Simulation summary

- Rb2LiAu3 (P-3m1): GGA-PBEsol (remark: doubtful: it includes the strain energy of another functional's geometry) energy of mixing from RbAu and LiAu in the Pm-3m structure 26.78 meV/atom